{"formula": "freestanding ZrO2 membrane with (101) faces and 3 cation layers, derived from the centrosymmetric Pbcn polymorph", "case": "Miller indices referred to a 5.0 × 5.6 × 5.2 Å cell, clean surface", "xc": "r²SCAN+rVV10", "remark": "not checked against measurements; the Pbcn crystal isn't quite a minimum; the film left that phase as it relaxed, and what it became depends on the search; the k-mesh can miss a band edge", "ionisation energy (face with the higher vacuum level) [eV]": 7.00, "ionisation energy (face with the lower vacuum level) [eV]": 6.94, "electron affinity (face with the higher vacuum level) [eV]": 2.67, "electron affinity (face with the lower vacuum level) [eV]": 2.61, "calculated band gap (counting any surface states) [eV]": 4.33}